{"compound": "Ru", "space_group": "P63/mmc", "system": "substitutional Hf solute on the Ru site at a coherent (10-12) twin boundary", "method": "RPBE on r²SCAN geometries", "remark": "not checked against measurements", "segregation energy at the smaller site in the fault plane (negative = bound) [eV]": 0.251, "E_seg at the most stable site near the fault, negative for binding [eV]": -0.867}
{"compound": "reaction Ni(tmeda)Cl2(g) + [Al(CH3)3]2(g) → Ni(s) + 2 Al(CH3)2Cl(g) + tmeda(g) + C2H2(g) + 2 H2(g)", "system": "tmeda: tetramethylethylenediamine", "method": "RPBE//rev-vdW-DF2", "remark": "this method missed its lab check, putting depositions too far uphill", "reaction energy (electronic) [eV]": 1.60, "reaction free energy at 200 °C with each gas at 1 bar [eV]": -1.93, "reaction free energy at 300 °C with each gas at 1 bar [eV]": -2.55, "reaction free energy at 400 °C with each gas at 1 bar [eV]": -3.17}
{"compound": "CdTe", "space_group": "F-43m", "system": "CTB on (111), rotation-type twin, normal tensile strain ε_⊥ = 3%, enthalpy at the fixed stress of that strain, twin-to-twin separation 35 Å", "method": "HSE06 on r²SCAN geometries", "remark": "not checked against measurements; a shift away from the gap comes only from the repetition", "calculated decrease in band gap [eV]": -0.002, "VBM shift relative to the perfect crystal [eV]": 0.002, "ΔE_c relative to the perfect crystal (positive = higher in energy) [eV]": 0.004}
{"compound": "Ni(ads) on the MnP-type NiSi(011) surface (Si termination)", "system": "unreconstructed surface, lowest-energy termination", "method": "RPBE", "remark": "not checked against measurements", "effective formation energy (stoichiometric bulk reference, 300 °C) [eV]": 0.97}
{"compound": "cobalt on Si sites in the B20 CoSi(001) / N-terminated TiN(111) coincidence interface", "system": "substituting on the most compressed Si site, one antisite atom per 1.15 nm², matched at 6:15 surface cells, rotated by 0°, TiN strained by 1.5% and -2.4%", "method": "DFT (r2SCAN)", "remark": "not checked against measurements; an idealized interface, with no sites tried inside the TiN; the host has moments that may be an artifact; the interface was relaxed in a higher electronic state", "E_seg relative to a substitutional site in bulk CoSi (negative if bound) [eV]": -0.95}
{"compound": "(2×1)-reconstructed Si(100) surface with one Si–OH and one Si–H per dimer, all Si–OH on the same side of the row", "system": "Hf atom (bonded to 4 I, and to O of the surface) of intact adsorbed HfI4, adsorbed at an areal density of 0.85/nm²", "method": "r²SCAN ΔSCF on r²SCAN+rVV10 geometries", "remark": "not checked against measurements; less sure for a transition metal in a compound", "Hf 4f7/2 initial-state shift vs. Hf bound to 4 I in HfI4(g) [eV]": -0.55}
{"compound": "bare amorphous Al2O3", "system": "surface Al atom (bonded to 3 O, and to C of the adsorbate; 0.2 Å below the adsorbate-free surface's top heavy atom) beside reacted AlMe3 (split into C2H6Al (on Al and O) and CH3 (on Al)), coverage 0.90 per nm²", "method": "r²SCAN ΔSCF on r²SCAN+rVV10 geometries", "remark": "its lab check passed, but had no case like this; one small patch, and a learned potential made the glass; its calibration, in a metal, may not carry over; other products may be lower", "Al 2p3/2 BE (vs. E_vac of the adsorbate-free surface, one-point calibration to experiment) [eV]": 80.35}
{"compound": "GaN", "system": "Ti interstitial migration, path: the lowest for long-range travel within one plane, charge +3", "method": "DFT-PBEsol", "remark": "not checked against measurements", "migration barrier [eV]": 1.82, "pressure derivative of the migration barrier, dE_m/dP [Å3]": 4.6}